[r2SCAN] V_Al near the Si3N4/Al0.25Ga0.75N interface on the polar faces of Al0.25Ga0.75N, 3.9 Å inside Al0.25Ga0.75N from its N-polar (000-1) interface with Si3N4 (interface 2), bonded to 4 N (remark: one site in one model; one charge is only metastable; the defect moves or rebonds away from this site; the same calculation in HSE06 missed its lab check): thermodynamic charge transition level ε(+2/+1) referenced to the Al0.25Ga0.75N valence band maximum = -0.14 eV
[HISS] Al on Si's site near the interface of SiO2 on the polar faces of Al0.25Ga0.75N, 5.9 Å into the amorphous SiO2 from interface 1, the metal face, (0001), of Al0.25Ga0.75N against SiO2, at a site bonded to 4 O (remark: one site in one model; involves a charge at which the stack's own anions bond to each other; the same calculation in HSE06 missed its lab check): thermodynamic charge transition level ε(+1/0) referenced to the Al0.25Ga0.75N valence band maximum = 0.58 eV
[HISS] N_O near the Al2O3/Al0.25Ga0.75N(0001) interface, 1.7 Å deep in a-Al2O3 on N-face Al0.25Ga0.75N (000-1), interface 2, 3 Al neighbours (remark: one site in one model; a metastable level in HSE06; the same calculation in HSE06 missed its lab check): thermodynamic charge transition level ε(+1/0) referenced to the Al0.25Ga0.75N valence band maximum = 0.77 eV